Simulation summary

HSE predicts that a (11-20) slab of CaMg2S3 (calcium magnesium sulfide) [No. 164] (9.4 Å film) has a surface energy of 0.92 J/m².
r²SCAN gives a (11-20) slab of intermetallic YRh2PdGa4 [No. 166] (10.5 Å film) a surface energy of 1.37 J/m².
vdW-DF3-opt2 gives a (1 0 1) slab of intermetallic Y5RhPd4 [No. 123] (13.5 Å film) (remark: doubtful: it includes the strain energy of another functional's geometry) a surface energy of 1.59 J/m².
MACE-MPA-0 (machine-learned potential) predicts that a (1 0 0) slab of Y4SiAs2Se [No. 119] (14.3 Å film) has a surface energy of 0.73 J/m².
LDA gives the (001) surface of Ag2ClF2 [Fddd] (9.5 Å film) (remark: doubtful: it includes the strain energy of another functional's geometry) a surface energy of 0.29 J/m².
r²SCAN predicts that the (11-20) surface of Ge2SeTe [R3m] (8.2 Å film) has a surface energy of 0.25 J/m².
PET-MAD-S 1.6 (machine-learned potential) gives a (1 1 0) slab of Sc4AuSe3 (scandium gold selenide) [No. 13] (9.8 Å film) a surface energy of 1.07 J/m².
r²SCAN gives the (100) surface of SrMgPtGa2 [Imm2] (4.4 Å film) a surface energy of 0.88 J/m².
r²SCAN gives the (110) surface of NiCuTe [F-43m] (4.1 Å film) (remark: doubtful: it includes the strain energy of another functional's geometry) a surface energy of 0.82 J/m².
vdW-DF predicts that a (0 0 1) slab of intermetallic Mg4YPt2 [No. 136] (11.1 Å film) (remark: doubtful: it includes the strain energy of another functional's geometry) has a surface energy of 1.15 J/m².
HSE gives the (001) surface of Sr2Bi3 [Pnna] (9.9 Å film) (remark: doubtful: it includes the strain energy of another functional's geometry) a surface energy of 0.61 J/m².
rev-vdW-DF2 predicts that the (001) surface of Ta10Nb [C2/m] (7.1 Å film) (remark: doubtful: it includes the strain energy of another functional's geometry) has a surface energy of 3.01 J/m².
HISS gives the (001) surface of BaPdSn [P213] (10.6 Å film) (remark: doubtful: it includes the strain energy of another functional's geometry) a surface energy of 0.78 J/m².
GGA-PBEsol predicts that the (100) surface of Fe5Rh [C2/m] (17.2 Å film) has a surface energy of 2.84 J/m².
PET-OMAD-S+D3(BJ) (machine-learned potential) predicts that a (1 1 0) slab of ferroelectric orthorhombic HfO2 (10.9 Å film) has a surface energy of 2.15 J/m².
LDA+SOC gives the (10-10) surface of NbMoCo4 [P-3m1] (4.0 Å film) (remark: doubtful: it includes the strain energy of another functional's geometry) a surface energy of 3.14 J/m².
HISS predicts that a (1 1 0) slab of intermetallic Fe3Co2Ni [No. 99] (6.9 Å film) (remark: doubtful: it includes the strain energy of another functional's geometry) has a surface energy of 1.36 J/m².
r²SCAN+SOC gives the (11-20) surface of SrPtAs [P-6m2] (10.6 Å film) (remark: doubtful: it includes the strain energy of another functional's geometry) a surface energy of 0.97 J/m².
GGA-PBEsol predicts that a (10-10) slab of intermetallic LaPdAg2In4 [No. 166] (5.4 Å film) has a surface energy of 0.82 J/m².
r²SCAN gives the (100) surface of Y5SiSe4 [I4/m] (18.1 Å film) a surface energy of 0.99 J/m².
r²SCAN gives the (001) surface of ZrCoGe [Pnma] (14.3 Å film) a surface energy of 2.53 J/m².
PET-OMat-S (machine-learned potential) gives a (1 1 0) slab of intermetallic NbVCo2 [No. 123] (3.9 Å film) a surface energy of 2.16 J/m².
PET-OMAD-S (machine-learned potential) gives a (10-10) slab of CaCu2Si (calcium copper silicide) [No. 166] (3.5 Å film) a surface energy of 1.40 J/m².
MACE-MPA-0 (machine-learned potential) gives the (001) surface of Sc2W2C3 [C2/m] (15.5 Å film) a surface energy of 2.00 J/m².
LDA gives a (11-20) slab of ZrFeSb (zirconium iron antimonide) [No. 186] (10.8 Å film) (remark: doubtful: it includes the strain energy of another functional's geometry) a surface energy of 1.96 J/m².
LDA gives a (1 1 0) slab of intermetallic Ir4Co [No. 87] (12.6 Å film) (remark: doubtful: it includes the strain energy of another functional's geometry) a surface energy of 3.67 J/m².
LDA gives a (0 1 0) slab of GaAlS3 (gallium aluminum sulfide) [No. 62] (5.3 Å film) (remark: doubtful: it includes the strain energy of another functional's geometry) a surface energy of 0.71 J/m².
HSE gives the (100) surface of TiAl5 [C2/m] (11.7 Å film) (remark: doubtful: it includes the strain energy of another functional's geometry) a surface energy of 1.07 J/m².
optB88-vdW predicts that a (1 0 0) slab of TaNb2C3 (tantalum niobium carbide) [No. 129] (7.9 Å film) (remark: doubtful: it includes the strain energy of another functional's geometry) has a surface energy of 3.48 J/m².
PET-OMat-S (machine-learned potential) predicts that the (110) surface of TiMnRhGe [F-43m] (8.4 Å film) has a surface energy of 1.80 J/m².
HISS gives a (1 0 0) slab of Ba2HfSe4 (barium hafnium selenide) [No. 139] (5.1 Å film) (remark: doubtful: it includes the strain energy of another functional's geometry) a surface energy of 0.31 J/m².
GGA-PBEsol gives a (10-10) slab of Nb3CN2 [No. 189] (13.3 Å film) a surface energy of 2.97 J/m².